Simulation summary

compound, space group, case, method, remark, result
monoclinic HfO2, P21/c, "Ca on Hf's site next to Ti on Hf's site, charge -1, spin 1/2, about C1 symmetry, nucleus: Ti with 6 O at 1.84 to 2.16 Å, part of the defect, 2.78 Å from the atom with the most spin", PBEsol on HSE06 geometries, this charge is never the stable one, atomic spin population (Voronoi partitioning) -0.016 electrons
elementary step HCHO* → CH2* + O* on the Ru(0001) surface precovered by 1.9 chd nm⁻², -, "1.59 nm² cell, chd: 1,3-cyclohexadiene", optB88-vdW//rev-vdW-DF2, the same calculation in rev-vdW-DF2 missed its lab check on clean surfaces' barriers, activation energy from the adsorbed reactant 0.94 eV; reverse activation energy relative to the separately adsorbed products 1.90 eV
H atom trapped in an O vacancy in amorphous In-Ga-Sn-Zn oxide (In:Ga:Sn:Zn = 2:1:1:2), -, "Ga–H–Sn bridge in charge state -1, Ga–H 1.62 Å, H–Sn 1.86 Å, min. H···O separation 2.54 Å", DFT (r2SCAN), a learned potential made the glass; this method's wavenumbers just missed their lab check, maximum harmonic vibrational wavenumber of H 2005 cm-1; net charge on H by Bader partitioning -0.49 e
α-quartz silicon(IV) oxide, P3221, "nearest-neighbor Li_{i}–Mg_{Si} pair, charge-state-specific ground-state geometry", HSEsol, not checked against measurements, "minimum principal component of the elastic dipole tensor, charge state -1, Fermi level at the valence band maximum (positive for expansion) 1.7 eV; second-largest principal value of the elastic dipole tensor P_ij at q = -1 with the Fermi level at the valence band edge (positive sign for expansion) 1.7 eV; maximum eigenvalue of the elastic dipole tensor P_ij for q = -1 and E_F = E_VBM (positive = expansive) 10.4 eV"
AlN(0001) with 0.75 F per top-layer Al atom, -, "C atom (bonded to 2 H, O and C) of intact adsorbed EtOH, coverage = 1.00/nm2", PBEsol ΔSCF on r2SCAN+rVV10 geometries, not checked against measurements; the slab has an unscreened polarization field; a bond of the surface opens, "ΔE_B C 1s (ref. C bonded to 2 H, O and C in gaseous EtOH) 0.21 eV"
"Si(100)-(2×1), with one NH2 and one H on each dimer, and every NH2 on the same side of the row", -, "band of the wag of NH2 bonded to Si (4 modes per cell), 1.2 nm² cell", r2SCAN+rVV10, -, ν̃_harm of the band's lowest-wavenumber component 528 cm-1; upper end of the band's harmonic frequency range 548 cm-1
sapphire (aluminum(III) oxide), -, "nearest-neighbor Zr_{Al}–C_{O} pair, charge 0, spin 1/2, about C1 symmetry, nucleus: Al with 6 O at 1.85 to 1.98 Å, 4.56 Å from the atom with the most spin", DD-PBE0 on HSE06 geometries, the isotropic part lacks core polarization, isotropic component of the aluminum-27 hyperfine interaction 6.43 MHz; ²⁷Al dipolar hyperfine coupling b (A_∥ = a_iso + 2b) 0.81 MHz
wurtzite GaN, P63mc, "Cd on Ga's site next to Sc on Ga's site, charge -1, atom: Cd with 4 N at 2.18 Å, part of the defect", HSE06 ΔSCF on r2SCAN geometries, "such values missed their lab check, which had only other elements", Cd 3d core-level binding energy shift relative to substitutional Cd on the Ga site in charge state -1 0.06 eV
SiC (carborundum), P63mc, "O_C at a 90° C-core Shockley partial on the (0001) basal plane, 4H polytype, Burgers vector 1/3⟨1-100⟩, line along ⟨11-20⟩, glide plane (0001), core structure: glide set, with the single-period reconstruction, one defect per 12.3 Å of line", DFT (r2SCAN), not checked against measurements, "charge transition level ε(+2/+1) in the bulk, relative to the VBM 1.70 eV; charge transition level ε(+1/0) in the bulk, relative to the VBM 1.97 eV"
m-zirconium(IV) oxide, -, "nearest-neighbor Nb_{Zr}–Ge_{Zr} pair, charge 0, spin 1/2, about C1 symmetry, nucleus: O with 1 Nb at 2.07 Å and 2 Zr at 2.11 to 2.20 Å, 2.6 Å from the atom with the most spin", r2SCAN on HSE06 geometries, this charge is never the stable one; in a test radical the isotropic part was over 25% off the all-electron value, isotropic hyperfine interaction with the oxygen-17 nucleus -52.5 MHz; ¹⁷O anisotropic HFCC A_aniso (A∥ = A_iso + 2A_aniso) -7.16 MHz
TiN (titanium(III) nitride), Fm-3m, "ordered Ta-for-Ti substitution (1 per 8 Ti sites), neutral Ti7TaN8 cell of symmetry Fm-3m, in tension along [100], other stresses relaxed", DFT (r2SCAN), -, "bond distance r_Ti–N (bond with the largest elongation, ε_tensile = 0%) 2.112 Å; bond distance r_Ti–N (bond with the largest elongation, ε_tensile = 1%) 2.138 Å; bond distance r_Ti–N (bond with the largest elongation, ε_tensile = 2.5%) 2.177 Å; bond distance r_Ti–N (bond with the largest elongation, ε_tensile = 5%) 2.243 Å; bond distance r_Ti–N (bond with the largest elongation, ε_tensile = 7.5%) 2.310 Å; bond distance r_Ti–N (bond with the largest elongation, ε_tensile = 10%) 2.381 Å"
(0001) face of beta-Si3N4 carrying 6.0 NH2 and 6.0 NH groups per square nanometer, -, "etch step (*N)2(*NH)SiF + HCl(g) + NH3(g) → (*N)2SiClF···*NH2 + NH3(g) (HCl adding across the Si-N back bond (to *NH), with NH3 as the proton's relay), 1.50 nm² supercell", HSE06-D3(BJ)//r2SCAN+rVV10, not checked against measurements; a proton is already shared or passed in the adsorbed state, total adsorption energy of the two co-adsorbed reactants (negative for exothermic adsorption) -1.75 eV